First-principles data

r2SCAN run on tetragonal Nb2CrRu (space group P4/mmm) finished: bulk modulus = 237 GPa
r2SCAN run on trigonal Ag2ScInO4 (space group P-3m1) finished: bulk modulus = 132 GPa
r2SCAN run on hexagonal YPt3Zn2 (space group P63/mmc) finished: bulk modulus = 148 GPa
r2SCAN run on hexagonal Sc3PdPt2In3 (space group P-62m) finished: bulk modulus = 116 GPa
r2SCAN run on Lu2Zn17 (space group R-3m) finished: bulk modulus = 98 GPa
r2SCAN run on Sc6NiGa5 (space group Cmmm) finished: bulk modulus = 88 GPa
r2SCAN run on orthorhombic YZn2Al (space group Cmcm) finished: bulk modulus = 83 GPa
r2SCAN run on orthorhombic Hf2Rh3Pd3 (space group Pmmm) finished: bulk modulus = 213 GPa